Computed values

| Compound | System | Functional | Remark | Binding energy of occupied level 1 (counted from the highest, with levels of like energy grouped) [eV] | Binding energy of occupied level 2 (counted from the highest, with levels of like energy grouped) [eV] | Binding energy of occupied level 3 (counted from the highest, with levels of like energy grouped) [eV] | Binding energy of occupied level 4 (counted from the highest, with levels of like energy grouped) [eV] | Binding energy of occupied level 5 (counted from the highest, with levels of like energy grouped) [eV] | Binding energy of occupied level 6 (counted from the highest, with levels of like energy grouped) [eV] |
|---|---|---|---|---|---|---|---|---|---|
| gaseous Se(NMe2) | name: (dimethylamido)selenium | G0W0@ωB97X-D3(BJ)//ωB97X-D3(BJ) | not checked against measurements | 7.9 | 8.3 | 8.6 | 9.8 | 11.2 | 12.9 |